Computed values

Crystal	Space group	Theory	Result
CrSb(SeO<sub>3</sub>)<sub>4</sub>	P2<sub>1</sub>/c, #14	HSE06 hybrid DFT	maximum magnitude of the atomic-sphere moment μ(Cr) 2.45 μ_B
CaCu6Sb2	P4/mmm	r2SCAN meta-GGA	worst-axis resistivity scaling figure of merit ρ<sub>0</sub> × λ 16.4 ×10⁻¹⁶ Ω m²